Computed values

DFT-r2SCAN run on Ca2Ir2In3 in C2/m, 193Ir Mössbauer spectrum finished: Ir quadrupole splitting = -3.47 mm/s, EFG V_zz (Ir) = -20.7 ×10²¹ V/m², EFG asymmetry (Ir) = 0.74
r2SCAN+U+rVV10 shifted to the HSE06 gap run on Br₈Fe₂Ru in C2/m finished: direct absorption coefficient at 589 nm = 3.1 per μm